Compound, Case, Method, Remark, Initial-state part of the N 1s shift (relative to the substrate's own line) [eV]
bare TiN(100), "N atom (bonded to 2 C and Si) of intact adsorbed SiH(NMe2)3, coverage 0.86 per nm²", r2SCAN ΔSCF on r2SCAN+rVV10 geometries, "its lab check passed, but had no case like this", 0.33